First-principles data

SevenNet-0 (machine-learned potential) gives MgCu₇S₅Se₃ [#156] a single-crystal elastic constant C44 of 10.21 GPa, a Poisson's ratio (Voigt–Reuss–Hill average) of 0.417, a longitudinal acoustic velocity (polycrystalline average) of 4.404 km s⁻¹, a shear sound speed (polycrystalline) of 1.663 km s⁻¹ and a Debye temperature ΘD from the average sound velocity of 209.1 K.
MACE-MPA-0 (machine-learned potential) predicts that Ru₃RhCo₆ [#156] has a single-crystal elastic constant C44 of 95.68 GPa, a Poisson's ratio (Voigt–Reuss–Hill average) of 0.279, a longitudinal acoustic velocity (polycrystalline average) of 6.104 km s⁻¹, a shear sound speed (polycrystalline) of 3.378 km s⁻¹ and a Debye temperature ΘD from the average sound velocity of 485.0 K.
PET-OMAD-S (machine-learned potential) gives Sc₄Sb₂PS [#123] a single-crystal elastic constant C44 of 31.36 GPa, a Poisson's ratio (Voigt–Reuss–Hill average) of 0.260, a longitudinal acoustic velocity (polycrystalline average) of 5.600 km s⁻¹, a shear sound speed (polycrystalline) of 3.188 km s⁻¹ and a Debye temperature ΘD from the average sound velocity of 380.8 K.
DFT-PBEsol predicts that MnCoF₆ [#148] (remark: not the ground state) has a single-crystal elastic constant C44 of 50.88 GPa, a max. atomic spin moment ms of 2.571 Bohr magnetons, a Poisson's ratio (Voigt–Reuss–Hill average) of 0.078, a longitudinal acoustic velocity (polycrystalline average) of 4.406 km s⁻¹, a shear sound speed (polycrystalline) of 2.981 km s⁻¹ and a Debye temperature ΘD from the average sound velocity of 422.1 K.
DFT-PBEsol predicts that TiV5Cr2 [I4/mmm] has a single-crystal elastic constant C44 of 21.93 GPa, a longitudinal acoustic velocity (polycrystalline average) of 6.146 km s⁻¹, a shear sound speed (polycrystalline) of 2.377 km s⁻¹ and a Debye temperature ΘD from the average sound velocity of 343.3 K.
PET-OMat-S (machine-learned potential) gives V₅Ru₄Ni [#123] a single-crystal elastic constant C44 of 82.40 GPa, a Poisson's ratio (Voigt–Reuss–Hill average) of 0.368, a longitudinal acoustic velocity (polycrystalline average) of 5.870 km s⁻¹, a shear sound speed (polycrystalline) of 2.683 km s⁻¹ and a Debye temperature ΘD from the average sound velocity of 380.1 K.
PET-OMat-S (machine-learned potential) gives Ti₈Ni₃Ag [#123] a single-crystal elastic constant C44 of 75.69 GPa, a Poisson's ratio (Voigt–Reuss–Hill average) of 0.313, a longitudinal acoustic velocity (polycrystalline average) of 5.774 km s⁻¹, a shear sound speed (polycrystalline) of 3.013 km s⁻¹ and a Debye temperature ΘD from the average sound velocity of 404.0 K.
MACE-MPA-0 (machine-learned potential) predicts that SnPb2S3 [P-3m1] has a single-crystal elastic constant C44 of 36.21 GPa, a Poisson's ratio (Voigt–Reuss–Hill average) of 0.298, a longitudinal acoustic velocity (polycrystalline average) of 3.542 km s⁻¹, a shear sound speed (polycrystalline) of 1.898 km s⁻¹ and a Debye temperature ΘD from the average sound velocity of 211.7 K.